Calculated properties

Compound; Space group; System; Functional; Result
NbZrPb2O6; P4/mmm; +2.4% uniaxial strain along [100]; DFT-PBE; density of states within about 0.2 eV of the Fermi level 0.383 states/eV per atom
tetragonal ZnNi; -; -; DFT-PBE; "density of states within about 0.2 eV of the Fermi level 0.322 states/eV per atom; mean Fermi velocity 7.044 10⁵ m/s"